Calculated properties

Task: estimate the r2SCAN on HSE06 geometries result for C on O's site next to interstitial H in α-Al2O3 (R-3c) (charge 0, spin 1/2, about C1 symmetry, nucleus: Al with 5 O at 1.84 to 2.03 Å, 1 C at 1.97 Å and 1 H at 2.11 Å, 1.97 Å from the atom with the most spin) (remark: the isotropic part lacks core polarization).
Answer: isotropic component of the aluminum-27 hyperfine interaction 38.7 MHz and ²⁷Al anisotropic hyperfine constant b (A∥ = a + 2b) 6.89 MHz

Q: What does HSE give for C in an interstitial position in w-AlN (charge 0, spin 1, about Cs symmetry, nucleus: Al with 4 N at 1.87 to 1.90 Å, 4.59 Å from the atom with the most spin, mean of 2 alike) (remark: the ground state is unsure; the isotropic part lacks core polarization)?
A: The isotropic component of the aluminum-27 hyperfine interaction is 5.33 MHz and the ²⁷Al anisotropic hyperfine constant b (A∥ = a + 2b) is 0.45 MHz.